DFT results

At the PBEsol level, TaSi2C3 (11-20) in P3m1 (4.7-Å-thick slab) shows an average nearest-neighbor distance of 1.862 angstrom, a slab thickness between the outermost nuclei of 3.356 angstrom and a shortest interatomic distance of 1.799 angstrom.
At the HSE06 level, a sheet of B6C3SeS2 (remark: doubtful) shows an electron affinity of 3.13 eV.
At the SevenNet-l3i5 (machine-learned potential) level, Sn4La2NaKO12 in Pmm2 shows a cell volume per atom of 13.6 Å³ per atom.
According to PBE, ordered AlP0.8As0.2 (100) in I-4 (17.6-Å-thick slab) has an electron affinity of 4.56 eV.
At the HSE06@PBE level, a slab model of the (110) surface of InSb (t ≈ 9 Å, outermost Sb atoms replaced with P) shows a valence band maximum below the vacuum level of 5.15 eV.
At the PBEsol level, beta-Ge3N4 (0001) in P63/m (7.7-Å-thick slab) shows a γ_surf of 2.16 J/m^2.
At the rev-vdW-DF2 level, the (11-20) surface of PbSi2 in P3m1 (4.2 Å film) shows a valence band maximum below the vacuum level of 5.02 eV.
According to PBE, a slab model of the (11-20) surface of CuCo (t ≈ 7 Å, outermost Co atoms replaced with Al) has a magnetization M of 0.40 μ_B/atom.
At the r2SCAN level, PbCsBr2Cl in P4/mmm shows a cell volume per atom of 40.1 Å³ per atom.
According to PBE, O substituting for P in wurtzite AlP in P63mc (1 in 18) (remark: doubtful) has a total magnetic moment per cell of 0.254 Bohr magnetons and a maximum site-projected spin moment of 0.008 Bohr magnetons.
According to PBEsol, Zn2MgO3 in Cm has a length of lattice vector a of 11.78 angstrom, a b of 3.259 angstrom, a unit-cell edge length c of 7.643 angstrom and a lattice angle β of the conventional cell of 104.1 deg.
According to r2SCAN, a neutral vacant chlorine site (Va_Cl) in PdRbCsCl6 in F-43m (36 atoms/cell) has a theoretical maximum gap around the Fermi energy of 0.825 eV and a theoretical energy gap between occupied and unoccupied states of 0.825 eV.